Calculated properties

* InAl4As3Sb2(010) surface (space group Imm2), 8.4 Å film: r²SCAN EA 4.1 eV
* Sc3Pt2Sn3(10-10) surface (space group P-62m), 6.4 Å film: HISS computed electronic band gap 0.0 eV
* AuCu2Sn (space group Amm2), Li substituting for Cu (site 2 of 3), 25% Li: r²SCAN density of states N(E) averaged over approximately EF ± 0.4 eV 0.257 states/eV per atom
* CuBiHfS4 (space group Imma), Zr substituting for Hf, 1 in 4: HISS computed widest band gap in the vicinity of the Fermi level 1.458 eV, computed E_gap (HOMO-LUMO) 1.458 eV
* Ni8Cu(110) surface (space group I4/mmm), 15.6 Å film: r²SCAN density of states N(E) averaged over approximately EF ± 0.2 eV 1.241 states/eV per atom, degree of spin polarisation around EF -75.76 %, maximum site-projected spin moment 0.848 μB
* Rb2CuTaS4 (space group Fddd), neutral S vacancy, 32-atom cell, from the pure elements: r²SCAN ΔEf 3.8 eV
* TaAg4 (space group I4/m): SevenNet-0 (machine-learned potential) volume 18 A^3/atom
* Hf4SSe4Te3 (space group P1): r2SCAN+D3(BJ) density of states N(E) averaged over approximately EF ± 0.4 eV 0.172 states/eV per atom
* YScCu2Ga2 (space group P-3m1), Ti substituting for Sc, 1 in 6: r2SCAN+SOC density of states N(E) averaged over approximately EF ± 0.4 eV 0.500 states/eV per atom
* ScPtSn, (10-10)-oriented film, about 8 Å thick, with Cu for the outermost Pt: HSE work function φ 4.5 eV
* ZrSc2Ir6Co3 (space group C2/m): r²SCAN avg. distance from Zr to its 12 NNs 2.765 Å, avg. distance from Sc to its 12 NNs 2.755 Å
* InSe3 (space group P1), two-dimensional crystal, 1 layer: r2SCAN+D3(BJ) (remark: doubtful) EA 4.1 eV
* Mg4Rh2SnGe(11-20) surface (space group P-6m2), 11.0 Å film: HSE computed electronic band gap 0.0 eV
* Sn2SSe3 (space group Cm): HISS computed electronic band gap 1.7 eV
* Co3Cu2Al2(11-20) surface (space group R3m), 6.5 Å film: GGA-PBEsol net spin moment 0.7 Bohr magnetons per atom
* YPd7Si2(100) surface (space group I4/mmm), 4.0 Å film: HSE12 (remark: doubtful: it includes the strain energy of another functional's geometry) specific surface energy 1.5 J m-2
* Hf3Zr3AuSb2 (space group P-62m): HSE density of states N(E) averaged over approximately EF ± 0.2 eV 0.450 states/eV per atom
* BaAgAuS2 (space group C2/m): HSE computed widest band gap in the vicinity of the Fermi level 1.593 eV, computed E_gap (HOMO-LUMO) 1.593 eV
* Hf4Bi2SbP (space group P-3m1), Zr substituting for Hf (3-fold site), 25% Zr: mTASK density of states N(E) averaged over approximately EF ± 0.4 eV 0.266 states/eV per atom
* IrCo7Ni2 (space group C2/m): HISS density of states N(E) averaged over approximately EF ± 0.2 eV 0.205 states/eV per atom, degree of spin polarisation around EF 5.15 %, maximum site-projected spin moment 2.252 μB
* IrP2 (space group P21/c), Fe substituting for Ir, 1 in 12: HSE energy of substitution 3.0 eV
* IrCoCu2Al6 (space group P3m1), neutral Co-on-Al antisite (next to 6 Al, 3 Co and 3 Cu), 40-atom cell: MS0 (remark: doubtful) density of states N(E) averaged over approximately EF ± 0.4 eV 0.298 states/eV per atom, degree of spin polarisation around EF -6.07 %, total spin moment per cell 2.955 μB, maximum site-projected spin moment 1.870 μB
* SrCa2As2 (space group P-3m1), Bi substituting for Ca, 1 in 12: r2SCAN0 maximum site-projected spin moment 0.212 μB
* ZrTi2InB (space group P2/m), Hf substituting for Zr, 1 in 6: SevenNet-l3i5 (machine-learned potential) energy of substitution 0.1 eV